First-principles data

Within r²SCAN-D4//ωB97X-D3(BJ), GeS2 → GeS + S (gas phase) (remark: not checked against measurements) is found to have a BDE at 0 K of 2.89 eV.
the gas-phase dissociation GaH(OH2) → Ga(OH2) + H was studied in ωB97M-V//ωB97X-D3(BJ) (remark: not checked against measurements), where its BDE at 0 K equals 2.87 eV.
TeHCl → TeCl + H (gas phase) was studied in CCSD(T)//ωB97X-D3(BJ) (remark: not checked against measurements), where its BDE at 0 K equals 2.58 eV.
Within r²SCAN-D4//ωB97X-D3(BJ), the gas-phase dissociation GeF4(py) → GeF3(py) + F (py: pyridine) (remark: not checked against measurements) is found to have a BDE at 0 K of 5.31 eV.
Within ωB97M-V//ωB97X-D3(BJ), the gas-phase dissociation CrO2HEt → CrO2Et + H (remark: not checked against measurements; unsure, as CCSD(T) disagrees; the double hybrid and the other functionals disagree) is found to have a BDE at 0 K of 2.06 eV.
Within r²SCAN-D4//ωB97X-D3(BJ), the gas-phase dissociation PdH(acac) → Pd(acac) + H (acac: acetylacetonato) (remark: not checked against measurements) is found to have a BDE at 0 K of 2.39 eV.
the gas-phase dissociation TeO(OH) → TeO + OH was studied in r²SCAN-D4//ωB97X-D3(BJ) (remark: not checked against measurements), where its BDE at 0 K equals 2.67 eV.
Within CCSD(T)//ωB97X-D3(BJ), SiF2(NH2) → SiF(NH2) + F (gas phase) (remark: not checked against measurements) is found to have a BDE at 0 K of 4.52 eV.
Within B2GP-PLYP-D3(BJ)//ωB97X-D3(BJ), OsS2 → OsS + S (gas phase) (remark: not checked against measurements) is found to have a BDE at 0 K of 5.17 eV.
Within PBE0-D3(BJ)//ωB97X-D3(BJ), ZrCl2(OH) → ZrCl(OH) + Cl (gas phase) (remark: not checked against measurements; a ground state's spin is unsure) is found to have a BDE at 0 K of 5.30 eV.
Within B2GP-PLYP-D3(BJ)//ωB97X-D3(BJ), CHF2CF2CHF2 → CHF2CF2CHF + F (gas phase) (parent molecule: 1,1,2,2,3,3-hexafluoropropane) (remark: not checked against measurements) is found to have a BDE at 0 K of 4.90 eV.
Within PBE0-D3(BJ)//ωB97X-D3(BJ), the gas-phase diatomic PS dissociating to P + S (remark: not checked against measurements) is found to have a BDE at 0 K of 4.49 eV.
Within ωB97M-V//ωB97X-D3(BJ), the gas-phase dissociation MoO(acac)2 → MoO(acac) + acac (acac: acetylacetonato) (remark: not checked against measurements; a ground state's spin is unsure) is found to have a BDE at 0 K of 4.44 eV.
the gas-phase dissociation Mo(MeCp)(CO) → Mo(MeCp) + CO was studied in ωB97M-V//ωB97X-D3(BJ) (remark: not checked against measurements; a ground state's spin is unsure), where its BDE at 0 K equals 2.13 eV.
the gas-phase dissociation 1-C6H12 → nPr + allyl (parent molecule: 1-hexene, allyl: allyl radical) was studied in r²SCAN-D4//ωB97X-D3(BJ) (remark: not checked against measurements), where its BDE at 0 K equals 2.66 eV.
CCl2 → CCl + Cl (gas phase) was studied in B2GP-PLYP-D3(BJ)//ωB97X-D3(BJ) (remark: not checked against measurements), where its BDE at 0 K equals 3.21 eV.